Computed values

r2SCAN molecular dynamics gives a primary O recoil in InGaZnO$_4$ (layered, Ga/Zn-ordered structure, axes b < a < c, bonded to 2 Ga and 2 Zn, 182-atom cell at 0 K, kicked along [0.08 1 0.03], 40° from pointing at a bonded neighbour, on a line that passes 0.6 Å from the O atom 3.2 Å ahead) (remark: this method missed its lab check in oxides; may be off, as a trajectory didn't conserve energy well; may depend on the k-points and the cell's size; from the kinematics of one head-on collision with a free atom) a kinematic threshold energy E$_{th}$ of incident Xe ions for any lasting lattice damage of 42.3 eV and a threshold electron energy for any lasting knock-on damage of 108 keV. PBEsol ΔSCF on HSE06 geometries gives an added Cl atom (bonded to 2 Zn at 2.28 to 2.51 Å with an angle of 106°; 3.7 Å into the amorphous InGaZnO4 from the interface) at an O vacancy with added 2 Cl (charge 0; 1.9 Å into the amorphous InGaZnO4 from the interface) in a stack of amorphous SiO2 on amorphous InGaZnO4 (model 2) (remark: atoms' shifts narrowly missed their lab check; one small model of the interface; includes a wider rearrangement of the stack) a Cl 2p3/2 core-level binding energy referenced to the a-InGaZnO$_4$ VBM (calibrated against one experimental line) of 196.99 eV.